At the DFT (PBEsol) level, a two-dimensional (2D) nanosheet of BiSbS$_3$ shows an average distance from each atom to its closest neighbor of 2.722 Å, an out-of-plane distance between the outermost atoms of 6.534 Å, a length of lattice vector a of 3.922 Å and an average distance from the S site to the atoms in its nearest-neighbour shell of 2.796 Å.

At the rev-vdW-DF2 level, PbC$_2$O$_4$ (P$\bar{1}$, #2) ((001) in-plane biaxial strain of +1%, no out-of-plane cell relaxation) shows an average distance from each atom to its closest neighbor of 1.440 Å, a minimum distance from C to its nearest neighbors of 1.259 Å and a maximum first-shell bond length around carbon of 1.278 Å.

According to DFT (PBEsol), LuYO$_2$F$_2$ (R3m, #160) (constrained to the SmYO$_2$F$_2$ lattice) has an average distance from each atom to its closest neighbor of 2.310 Å and a ⟨d$_{NN}$⟩ (Lu site, 8-fold coordination) of 2.358 Å.

According to DFT (PBEsol), Nd2CuO4 (I4/mmm) (+4.5% uniaxial strain along [100], other dimensions held) has an average distance from each atom to its closest neighbor of 2.163 Å, a minimum distance from Nd to its nearest neighbors of 2.304 Å and a maximum first-shell bond length around neodymium of 2.353 Å.

At the DFT (PBEsol) level, ordered SnS$_{0.25}$Se$_{0.5}$Te$_{0.25}$ (Pmmm, #47) (constrained to the Pb$_4$SSe$_2$Te lattice) shows an average distance from each atom to its closest neighbor of 3.014 Å and a ⟨d$_{NN}$⟩ (Sn site, 6-fold coordination) of 3.072 Å.

At the DFT-LDA level, a sheet of ZrSSe shows an average distance from each atom to its closest neighbor of 2.564 Å, an out-of-plane distance between the outermost atoms of 3.202 Å, a length of lattice vector a of 3.665 Å, a b of 6.330 Å and a ⟨d$_{NN}$⟩ (Zr site, 6-fold coordination) of 2.597 Å.

At the DFT (PBE) level, a two-dimensional (2D) nanosheet of ordered Hf$_{0.5}$Ti$_{0.5}$SeTe shows an average distance from each atom to its closest neighbor of 2.680 Å, an out-of-plane distance between the outermost atoms of 3.727 Å, a length of lattice vector a of 3.726 Å, a b of 6.512 Å and a ⟨d$_{NN}$⟩ (Ti site, 6-fold coordination) of 2.670 Å.

At the DFT (PBEsol) level, GeSi$_5$ (P3m1, #156) (constrained to the SnSi$_5$ lattice) shows an average distance from each atom to its closest neighbor of 2.424 Å and a ⟨d$_{NN}$⟩ (Ge site, 4-fold coordination) of 2.451 Å.

At the PBE+D3(BJ) level, VWSe4 (P-6m2) (with the lattice vectors of WVS4) shows an average distance from each atom to its closest neighbor of 2.460 Å and a ⟨d$_{NN}$⟩ (Se site, 3-fold coordination) of 2.460 Å.

According to DFT (r2SCAN), Zr6CN5 (P2/m) (+3.6% uniaxial strain along [100], other dimensions held) has an average distance from each atom to its closest neighbor of 2.309 Å, a minimum distance from N to its nearest neighbors of 2.294 Å and a maximum first-shell bond length around nitrogen of 2.404 Å.

According to DFT (PBEsol), ScPb2TaO6 (Pmm2) (+1% biaxial strain in the (001) plane, other dimensions held) has an average distance from each atom to its closest neighbor of 2.056 Å, a minimum distance from Sc to its nearest neighbors of 1.992 Å and a maximum first-shell bond length around scandium of 2.175 Å.

At the PBE+D3(BJ) level, NbSeTe (R3m, #160) (constrained to the MoSeTe lattice) shows an average distance from each atom to its closest neighbor of 2.634 Å and a ⟨d$_{NN}$⟩ (Nb site, 6-fold coordination) of 2.668 Å.

According to DFT (PBEsol), ordered YIn$_{0.5}$Ga$_{0.5}$O$_3$ (P$\bar{6}$m2, #187) (uniaxial ε_[11$\bar{2}$0] = +2%, ε$_⊥$ = 0) has an average distance from each atom to its closest neighbor of 2.065 Å, a minimum distance from In to its nearest neighbors of 2.091 Å and a maximum first-shell bond length around indium of 2.129 Å.

According to DFT (PBEsol), a two-dimensional (2D) nanosheet of ordered Zn$_{0.5}$Hg$_{0.5}$Br$_2$ (ε$_{biax}$ = +1.2% in plane) has an average distance from each atom to its closest neighbor of 2.653 Å, an out-of-plane distance between the outermost atoms of 3.047 Å, a minimum distance from Zn to its nearest neighbors of 2.604 Å and a maximum first-shell bond length around zinc of 2.653 Å.

According to DFT (PBE), BaSrHf2O6 (Pmm2) (+1% biaxial strain in the (100) plane) (remark: doubtful) has an average distance from each atom to its closest neighbor of 2.260 Å, a minimum distance from Sr to its nearest neighbors of 2.897 Å and a maximum first-shell bond length around strontium of 3.023 Å.

According to DFT (PBE), GdRuNiSi$_2$ (I$\bar{4}$m2, #119) (uniaxial ε_[001] = +2.25%, ε$_⊥$ = 0) has an average distance from each atom to its closest neighbor of 2.517 Å, a minimum distance from Si to its nearest neighbors of 2.372 Å and a maximum first-shell bond length around silicon of 2.575 Å.